K2NiF4-type Ca2GeO4 (I4/mmm, No. 139) by a calculation of effective masses (r2SCAN on HSE06's structure, without spin-orbit coupling) -> effective hole mass m_h* along the direction of smallest mass 0.80 mₑ, highest hole effective mass in any crystal direction 2.33 mₑ, energy separation between the highest and second-highest valence bands at the VBM k-point 0.25 eV, min[E_CB2(k) − E_CB1(k)] for k near the CBM (r2SCAN) 1.42 eV, minimum energy spacing between the highest and second-highest valence bands near the band edge 0.16 eV